{"compound": "amorphous InGaZnO4 slab bearing 6.9 OH per square nanometer of surface", "system": "band of the bend of OH bonded to Ga (mixed with the bend of OH bonded to two Zn; the higher in wavenumber of 2 such; one mode per cell) at the reacting site after the step O-HfCl3* + H2O → O-HfCl2(OH)* + HCl (earlier: HfCl4 binds at O-H and loses Cl as HCl), A_cell = 1.2 nm²", "method": "r²SCAN+rVV10", "remark": "one small patch, and a learned potential made the glass; other bonds also changed, which the equation doesn't show; the product may have lower forms", "contribution of the assigned motion to the band [%]": 52}
{"compound": "amorphous phase of In-Ga-Zn-O with 2:1:1 cation stoichiometry", "system": "Ga atom (bonded to 4 O; 3.57 Å from the defect) at an O vacancy (charge +2; the missing O was bonded to 3 In and 1 Zn; nearest metals In at 2.2 Å, In at 2.4 Å, In at 2.4 Å, Zn at 2.9 Å and Ga at 3.5 Å)", "method": "DFT (r2SCAN)", "remark": "not checked against measurements; a learned potential made the glass; includes a lasting rearrangement of the glass; without the cell's charged background, about 0.2 eV higher per unit of positive charge; with the core hole its sign may differ", "initial-state contribution to the Ga 1s binding energy shift from the average over Ga atoms in the defect-free film [eV]": -0.14, "initial-state ΔBE(Ga 1s) vs. the same atom without the defect [eV]": 0.14}
{"compound": "a Ga vacancy near the interface of pseudomorphic In0.5Ga0.5As on InP(001)", "system": "2.3 Å into the In0.5Ga0.5As from interface 1, at a site bonded to 4 As, Fermi level at the VBM of In0.5Ga0.5As, against α-Ga", "method": "hybrid DFT (HSE06)", "remark": "one site in one model; the defect moves or rebonds away from this site; not converged with the cell's size; a hybrid's energy for a metal is a doubtful reference; not checked against measurements", "ΔEf, charge state +1 [eV]": 2.69, "ΔEf, charge state 0 [eV]": 3.36, "ΔEf, charge state -1 [eV]": 4.09}
{"compound": "monoclinic HfO2", "space_group": "P21/c", "system": "Si on Hf's site next to a vacancy of O, on the O site with 3 Hf neighbours at a mean 2.08 Å, net spin 1 μB at charge +1 and 0 μB at charge 0, in a metastable form at charge +1", "method": "DD-r²SCAN", "remark": "one charge is never the lowest (negative U); the host also self-traps holes; such barriers missed their lab check, and real ones can be far lower", "height of the crossing point above the initial-state minimum in the configuration coordinate diagram, hole capture at q = 0 [eV]": 1.24, "Marcus barrier height for hole trapping at the defect with charge 0 [eV]": 0.94}
{"compound": "SiO2/4H-SiC(1-100) interface", "system": "Si atom (bonded to 3 C at 1.83 to 1.88 Å and 1 Si at 2.25 Å; bonded to the added Si; 1.3 Å into the 4H-SiC from the interface) at Si on C's site (charge 0; 0.2 Å into the amorphous SiO2 from the interface) in a stack", "method": "r²SCAN ΔSCF on HSE06 geometries", "remark": "atoms' shifts narrowly missed their lab check; one small model of the interface; the frozen core made Si's shifts 12% too large in test molecules", "Si 2p chemical shift relative to the same atom in the absence of the defect [eV]": -0.56}
{"compound": "gas-phase ligand exchange Ir(hfac)(CO)2 + Zn(C2H5)2 → Ir(C2H5)(CO)2 + Zn(C2H5)(hfac)", "system": "hfac: hexafluoroacetylacetonate", "method": "ωB97M-V//ωB97X-D3(BJ)", "remark": "not checked against measurements", "ΔH_rxn at 298 K [kJ/mol]": 10.6, "molar Gibbs energy change on reaction at 100 °C and a pressure of 1 bar [kJ/mol]": 8.6, "molar Gibbs energy change on reaction at 200 °C and a pressure of 1 bar [kJ/mol]": 8.0, "molar Gibbs energy change on reaction at 300 °C and a pressure of 1 bar [kJ/mol]": 7.3, "molar Gibbs energy change on reaction at 400 °C and a pressure of 1 bar [kJ/mol]": 6.5}
{"compound": "beta-trisilicon tetranitride", "space_group": "P6_3/m, No. 176", "system": "C-Ge pair (C(Si)–Ge(Si)), total spin moment of 0 μB in the -2 charge state and 1 μB in the -3 charge state, with a metastable structure in the -2 charge state", "method": "DD-r²SCAN", "remark": "one charge is never the lowest (negative U)", "transition level ε(2−/3−) measured from the VBM [eV]": 5.66, "transition level ε(2−/3−) measured down from the CBM [eV]": 1.29}
{"compound": "amorphous phase of In-Ga-Zn-O with 1:4:1 cation stoichiometry", "system": "O atom (bonded to 2 Ga and 1 Zn; 2.84 Å from the defect) at an O vacancy (charge 0; the missing O was bonded to 3 Ga; nearest metals Ga at 1.5 Å, Ga at 1.7 Å, Ga at 2.5 Å, Ga at 3.3 Å and Ga at 3.5 Å)", "method": "HSE06 on r²SCAN geometries", "remark": "such values missed their lab check; a learned potential made the glass", "¹⁷O NMR quadrupolar coupling parameter C_Q [MHz]": 4.49}
{"compound": "a-InZnO (In:Zn = 1:5)", "system": "O atom (bonded to 1 In and 3 Zn; 3.27 Å from the defect) at an O vacancy holding one H (charge -1; as H on metal; the missing O was bonded to 2 In and 1 Zn; nearest metals In at 1.7 Å, Zn at 1.8 Å, In at 2.6 Å, Zn at 2.8 Å and In at 3.0 Å)", "method": "DFT (r2SCAN)", "remark": "not checked against measurements; a learned potential made the glass; it may ionize in a larger cell; metals trap two of the electrons, and in HSE06 such forms are almost never as stable as charge +1; without the cell's charged background, about 0.2 eV higher per unit of positive charge; with the core hole its sign may differ", "initial-state contribution to the O 1s binding energy shift from the average over O atoms in the defect-free film [eV]": -0.22, "initial-state ΔBE(O 1s) vs. the same atom without the defect [eV]": -0.10}
{"compound": "2H-MoSe2", "space_group": "P63/mmc", "system": "interstitial W", "method": "hybrid DFT (HSE06)", "remark": "a lower state may be missing; spin-orbit coupling matters here, and is left out; less sure for a partly filled d or f shell; this method missed its lab check", "transition level ε(3+/2+) measured from the VBM [eV]": 0.47, "transition level ε(3+/2+) measured down from the CBM [eV]": 0.95, "transition level ε(2+/0) measured from the VBM [eV]": 0.60, "transition level ε(2+/0) measured down from the CBM [eV]": 0.81}
{"compound": "amorphous In-Ga-Zn oxide (In:Ga:Zn = 5:1:3)", "system": "O atom (neighbours Ga at 1.83 Å (which has 4 O), In at 2.07 Å (6 O), In at 2.17 Å (4 O), In at 2.37 Å (6 O); 3.84 Å from the defect) at an O vacancy holding one H (charge -1; as H on metal; the missing O was bonded to 2 In and 2 Zn; nearest metals Zn at 1.7 Å, Zn at 2.0 Å, In at 2.3 Å, In at 2.4 Å and Ga at 3.5 Å)", "method": "LAK on r²SCAN geometries", "remark": "such values missed their lab check; a learned potential made the glass; it may ionize in a larger cell; metals trap two of the electrons, and in HSE06 such forms are almost never as stable as charge +1; the sign means little, as η is near 1", "¹⁷O NMR quadrupolar coupling parameter C_Q [MHz]": 2.95, "electric-field-gradient (EFG) asymmetry η": 0.94}
{"compound": "clean (110) surface of tungsten", "system": "Br atom (bonded to 3 W of the surface; one of 2 alike) of reacted TiBr4 (split into Br2Ti (on W) and 2 × Br (on W)), 0.88 nm⁻² coverage", "method": "r²SCAN ΔSCF on r²SCAN+rVV10 geometries", "remark": "not checked against measurements; other products may be lower", "Br 3d5/2 binding energy shift relative to Br bonded to Ti in gas-phase TiBr4 (work function of the adsorbate-free surface added) [eV]": -1.20, "Br 3d5/2 BE shift, initial-state part (adsorbate-free surface WF added, reference: Br bonded to Ti in gas-phase TiBr4) [eV]": 1.35, "Br 3d5/2 BE shift due to final-state effects, referenced to Br bound to Ti in TiBr4 vapor (WF of the adsorbate-free surface added to the BE) [eV]": -2.55}
{"compound": "ZrO2 in the centrosymmetric, antipolar orthorhombic Pbca structure", "system": "+3% biaxial strain relative to the polar phase's (101) plane, lowest-energy orientation for this phase", "method": "HSE06 on r²SCAN+rVV10 geometries", "remark": "not checked against measurements", "theoretical electronic band gap [eV]": 5.27}
{"compound": "dysprosium-doped wurtzite GaN (4.17% of cation sites)", "system": "no applied stress, one quasirandom Ga46Dy2N48 supercell, single-domain homogeneous reversal by way of the h-BN-type structure", "method": "DFT-LDA", "remark": "not checked against measurements", "ferroelectric switching barrier [meV per formula unit]": 450.0, "relative energy of the reversed state (initial state = 0, dopants not redistributed) [meV per formula unit]": 0.0, "Ps along c (ΔP/2) [μC cm⁻²]": 133.7}
{"compound": "SnF4(001) facet", "system": "top Sn atom (originally bonded to 6 F) carrying 3 OCH3 (the surface has 3 F fewer), A = 1.65 nm² per surface cell", "method": "r²SCAN+rVV10", "net Bader charge on the Sn atom [e]": 2.69, "Q_Bader(ligands, total) [e]": -1.72, "Δz(Sn), outward positive [Å]": 0.38, "shortest bond distance from the Sn atom to the surface [Å]": 2.12, "number of surface bonds retained by the Sn atom": 2}
{"compound": "germanium-I", "system": "Al-Ga pair (Al(Ge)–Ga(Ge)), total magnetic moment 1 μB for q = -1 and 0 μB for q = -2", "method": "hybrid DFT (HSE06)", "remark": "the pair isn't bound at some charges; from an extrapolated curve; such values missed their lab check", "ΔE_rel at q = -1, initial geometry q = -2 [eV]": 0.12, "Huang–Rhys S of the final charge state -1 after a vertical transition at the geometry of charge state -2": 7.9}